Calculated properties

Ca4HgCdPb2 (R-3m) | DFT (r2SCAN) | mean interband ε2 from 800 to 2500 nm: 53
La2Sb (I4/mmm) | r2SCAN+rVV10 | mean interband ε2 from 800 to 2500 nm: 22
La2Ru2In3 (P-1) | DFT (r2SCAN) | mean interband ε2 from 800 to 2500 nm: 27
Sc4C2BiAs (P-6m2) | DFT (r2SCAN) | mean interband ε2 from 800 to 2500 nm: 11
La6Zn2Al (Immm) | DFT (r2SCAN) | mean interband ε2 from 800 to 2500 nm: 53
PdNiLi2H6 (Fm-3m, No. 225) | DFT (r2SCAN) | mean interband ε2 from 800 to 2500 nm: 19
Zr4PdN2 (Cmcm) | DFT (r2SCAN) | mean interband ε2 from 800 to 2500 nm: 33
AgY4S2 (Cmcm, No. 63) | DFT (r2SCAN) | mean interband ε2 from 800 to 2500 nm: 26
Pt12TiSc3 (P4/mmm, No. 123) | DFT (r2SCAN) | mean interband ε2 from 800 to 2500 nm: 25
AlCuAsO (P4/nmm, No. 129) | DFT (r2SCAN) | mean interband ε2 from 800 to 2500 nm: 8.3
Ti5Mn4Ga (P4/mmm) | DFT (r2SCAN) | mean interband ε2 from 800 to 2500 nm: 31
Ac3GeSe2 (Immm, No. 71) | r2SCAN+rVV10 | mean interband ε2 from 800 to 2500 nm: 3.4
ZnPt2Rh (P4/mmm, No. 123) | DFT (r2SCAN) | mean interband ε2 from 800 to 2500 nm: 51
Al3Pd2 (I4/mmm, No. 139) | DFT (r2SCAN) | mean interband ε2 from 800 to 2500 nm: 25
Hf4GeN2 (Cmcm) | DFT (r2SCAN) | mean interband ε2 from 800 to 2500 nm: 36
GaTa3Si (Cmmm, No. 65) | DFT (r2SCAN) | mean interband ε2 from 800 to 2500 nm: 38
Nb2Ni2Rh (P4/mbm) | DFT (r2SCAN) | mean interband ε2 from 800 to 2500 nm: 40
Cu5LaP3 (Cmcm, No. 63) | DFT (r2SCAN) | mean interband ε2 from 800 to 2500 nm: 17
SnPd2Tb2 (P4/mbm, No. 127) | DFT (r2SCAN) | mean interband ε2 from 800 to 2500 nm: 35
NbPdNiTe3 (P21/m, No. 11) | r2SCAN+rVV10 | mean interband ε2 from 800 to 2500 nm: 15
NiCo3Si4 (R3, No. 146) | DFT (r2SCAN) | mean interband ε2 from 800 to 2500 nm: 14
CuIr4Y2P3 (P-4m2, No. 115) | DFT (r2SCAN) | mean interband ε2 from 800 to 2500 nm: 23
GaNi3V2 (Cmmm, No. 65) | DFT (r2SCAN) | mean interband ε2 from 800 to 2500 nm: 34
Ru2DySi2 (I4/mmm, No. 139) | DFT (r2SCAN) | mean interband ε2 from 800 to 2500 nm: 22